We ran r2SCAN+rVV10 on a capacitor at V = 0 (film: wurtzite Al0.67Sc0.33N (0001), both electrodes: TiN (111) with Ti termination) (8 cation planes thick, ordered alloy with zigzag chains of the rarer cation, rock-salt TiN strained to fit the film, abrupt single-domain model, with 1/3 H added for each outermost cation at its top interface, polarized toward the top interface, at the interface that the polarization points toward) (remark: not checked against measurements; the electrode is strained by up to 5.6%) and found that its height of the film's outermost N atom relative to its last cation plane is -0.54 Å.